Calculated properties

SnO (P213)
functional: r2SCAN meta-GGA
crystallographic density D_x: 6.16 g cm⁻³
energy relative to the most stable decomposition products: 150 meV per atom
cohesive energy per atom: 4.30 eV/atom
measured: SnO (cubic or tetragonal): density 6.446 g/cm³; SnO (tetragonal, P4/nmm): cohesive energy 4.3188 eV per atom (0 K)

TaNb2Sn intermetallic (P-4m2)
functional: r2SCAN meta-GGA
rigidity modulus: 40 GPa
E: 111 GPa

MgAlF5 (magnesium aluminum fluoride) (C2/c)
functional: r2SCAN meta-GGA
clamped-ion permittivity ε_∞ computed with the r2SCAN functional: 1.92

GeTe (P213)
functional: HSE06, on the structure from r2SCAN+rVV10, of the electrons alone, at long wavelengths
optical birefringence from the HSE06 hybrid functional: 0.000
n (HSE06): 5.795
measured: GeTe (R3m): refractive index 6 (polycrystal, 298 K, zero-frequency limit, electronic part only)

Zr7MnCo12CuSn7 (F-43m)
functional: DFT (PBEsol)
remark: the magnetic order is undecided
maximum local magnetic moment: 2.66 μ_B
J_s: 0.11 T
magnitude of the spin polarization at the Fermi level: 96 %
E(lowest non-FM order) − E(FM): -4 meV per magnetic atom

CsHgScSe3 (cesium mercury scandium selenide) (Cmcm), gap: HSE06, wavelength: 589, thickness: 500
functional: an independent-particle absorption spectrum (r2SCAN, shifted to HSE06's gap)
computed absorption onset relative to the band gap: 0.10 eV
refractive index n (λ = 589 nm): 2.83
birefringence value (Δn) at λ = 589 nm: 0.501

Be3V2O8 (beryllium vanadium oxide) (C2)
functional: HSE06 hybrid DFT
computed minimum direct band gap: 4.57 eV

TlNi4O8 (thallium nickel oxide) (I4/m), (100) surface
functional: r2SCAN meta-GGA
workfunction: 6.06 eV

Ag2HgSiTe4 (Pmn21)
functional: r2SCAN meta-GGA
formation energy from the elements: -0.14 eV/atom

Bi3SbS6 (C2/m)
functional: r2SCAN meta-GGA
magnetization M: 0.00 μB/atom

BiMnPtO5 (Pbam)
functional: r2SCAN meta-GGA
rigidity modulus: 58 GPa
E: 153 GPa

TiBe2Si2 (I4/mmm)
functional: DFT (PBEsol)
formation energy from the elements: -0.08 eV/atom

CaSnN2 (calcium tin nitride) (I41/amd)
functional: r2SCAN+rVV10
rigidity modulus: 97 GPa
E: 237 GPa

Al(CO3)F (P-6)
functional: the Bethe-Salpeter equation for an X-ray absorption spectrum (on r2SCAN's bands)
Bethe–Salpeter C 1s photoabsorption cross section at the lowest-energy peak: 9.10 Mb

Sm9Ga4 intermetallic (I4/m)
functional: r2SCAN meta-GGA
ρ_ph(300 K) along the most conductive axis: 187.99 micro-ohm cm

Cu2Pd2O3 (copper palladium oxide) (I41/amd), temperature: 300
functional: Boltzmann equation in r2SCAN+U
κ_l,avg (300 K, phonon BTE, r2SCAN+U): 16.08 W/m-K
smallest principal value of the lattice thermal conductivity tensor at room temperature from the Boltzmann transport equation with r²SCAN+U: 14.24 W/m-K
κ_lat anisotropy ratio (max/min) at room temperature from BTE calculations using r2SCAN with a Hubbard U correction: 1.19
average phonon linewidth-to-frequency ratio at room temperature from the Boltzmann transport equation with r2SCAN+U: 0.79 %
relative contribution of phonon coherences to the lattice thermal conductivity at room temperature (BTE, r2SCAN+U): 2.01 %

Sr2ZnAs2 (strontium zinc arsenide) (Ibam), (101) surface
functional: r2SCAN+rVV10
E_surf: 0.77 J/m²

ZrF4·3H2O (P-1)
functional: r2SCAN+rVV10
magnetization M: 0.00 μB/atom

SrHg3Ti4O12 (C2/m)
functional: G0W0@r2SCAN, before the exciton
computed E_g (G0W0, no excitonic correction): 3.04 eV

Bi2SF4 (R-3m)
functional: HSE06+D3
computed minimum direct band gap: 3.67 eV
crystallographic density D_x: 8.52 g cm⁻³
energy relative to the most stable decomposition products: 79 meV per atom

Mn2GaCr3Se8 (manganese gallium chromium selenide) (R-3m)
functional: r2SCAN meta-GGA
rigidity modulus: 30 GPa
E: 79 GPa

GaV2O4F (C2/m)
functional: r2SCAN+U
magnetization M: 0.00 μB/atom

Nb8CuCd intermetallic (P4mm)
functional: r2SCAN meta-GGA
crystallographic density D_x: 8.63 g cm⁻³
energy relative to the most stable decomposition products: 55 meV per atom
cohesive energy per atom: 5.59 eV/atom
density of states at the Fermi energy: 0.88 per eV per atom

Mg3Rh4Al intermetallic (R-3m), (01-18) surface
functional: r2SCAN meta-GGA
workfunction: 4.39 eV

TiSeS2 (P21/m), carriers: electrons
functional: HSE06 hybrid DFT
smallest HSE06 direct gap between the first and second conduction bands near the band edge (up to 5 eV): 0.31 eV
limited electron density-of-states effective mass (HSE06): 0.78 m_e

K3Ba4AgZr4Nb4O24 (P-43m)
functional: r2SCAN meta-GGA
bulk modulus K: 176 GPa

AuCl (gold chloride) (I41/amd)
functional: r2SCAN meta-GGA
formation energy from the elements: -0.32 eV/atom
measured: formation enthalpy -35 kJ/mol (298 K)

Pd5CuHg3 (I4mm)
functional: r2SCAN meta-GGA
formation energy from the elements: -0.12 eV/atom

HfSn2SeS3 (Pnma)
functional: r2SCAN+rVV10
bulk modulus K: 35 GPa

Sn19Ge4 (tin germanide) (I-43m)
functional: HSE06 hybrid DFT
computed minimum direct band gap: 0.75 eV

Li4CuAgSb2 (lithium copper silver antimonide) (Pmma)
functional: r2SCAN+rVV10
magnetization M: 0.00 μB/atom

SrZnOTe (P63mc), carriers: holes
functional: a thermal average over PBEsol's bands (fitted to HSE06's, with spin-orbit coupling)
hole conductivity effective mass (HSE06 bands): 0.321 m_e